DFT results

With r2SCAN+rVV10, we obtain for a Ti atom (in C6H18N3Ti; bonded to 3 N, and to 2 Mo of the surface) of the adsorbed product of the step Ti(NMe2)4 → Ti(NMe2)3* + NMe2* on clean Mo(110) (0.89 nm⁻² coverage) (remark: the product may have lower forms) a min. Ti-N bond distance of 1.91 Å, a largest bonded Ti–N distance of 2.08 Å, a shortest Ti–Mo_surf bond distance of 2.72 Å, a longest adsorbate–surface Ti–Mo bond of 3.49 Å and a height above the topmost non-hydrogen atom of the adsorbate-free surface of 2.3 Å.
Calculations on the gas-phase reaction Nb(NtBu)(NMe2)3 → Nb(NtBu)H(NMe2)2 + MeN=CH2 with ωB97M-V//PBE0-D3(BJ) (remark: not checked against measurements; the saddle lies below the separated products) yield an enthalpy of activation, ΔH‡, at T = 298 K for one step of 175.3 kJ/mol, a one-step activation free energy at 298 K and 1 bar of 177 kJ/mol, a one-step activation free energy at 500 K and 1 bar of 176 kJ/mol and a one-step activation free energy at 700 K and 1 bar of 176 kJ/mol.
Calculations on the gas-phase dissociative ionization e⁻ + ZrH2Cl2 → ZrHCl2⁺ + H + 2 e⁻ with B2GP-PLYP-D3(BJ)//ωB97X-D3(BJ) (remark: not checked against measurements) yield a reaction threshold energy from thermochemistry at 0 K of 10.55 eV.
With r2SCAN+rVV10, we obtain for SiH2I2 adsorbate on a fluorinated wurtzite-type ZnO(10-10) slab, 11.9 F atoms/nm² (coverage 0.75 per nm², reacted: split into SiH2FI (with F from the surface, unbound) and I (on Zn), 1 I-Si bond opened) (remark: not checked against measurements; the surface is metastable, as it has a lower form; other products may be lower) a reactive adsorption energy relative to the gas-phase molecule (negative = exothermic) of -2.00 eV.